According to GLLB-SC, a sheet of 4H-tin disulfide (2 monolayers) has a theoretical smallest direct gap of 2.843 eV. When bulk SnS2 (CdI2 type (C6), P-3m1) is measured, the smallest direct gap is 2.88 eV (direct transition, optical absorption). At the r²SCAN+D3(BJ) level, the (0001) face of SnCu3 (#194) (d_slab = 8.6 Å) shows a work function of 4.49 eV. At the LDA level, a sheet of TiFeCl6 (R3) (1 layer) shows a net moment of 0.50 μB per atom. According to PBEsol, Ce on the Al site (site 2 of 3) in alumina (#148) (substituted fraction x = 1/16) has a net spin moment of the cell of 0.973 μB and a largest spin moment on one atom of 0.898 μB.